Calculated properties

surface reaction RhO(hfac)(ads) → RhO(ads) + hfac(ads) on Rh(111), hfac: hexafluoroacetylacetonate by rev-vdW-DF2 (remark: this method missed its lab check) => activation energy from the adsorbed reactant 0.76 eV
reaction Co(tmeda)Cl* → CoCl* + tmeda* on Al/Co-terminated CoAl(110), tmeda: tetramethylethylenediamine by r²SCAN+rVV10//rev-vdW-DF2 (remark: the same calculation in rev-vdW-DF2 missed its lab check; the energy of spin polarization is rev-vdW-DF2's; may be too high, as its change with spin is borrowed; only an estimate, as no saddle converged; the slab's lower magnetic state isn't used) => activation energy from the adsorbed reactant 0.88 eV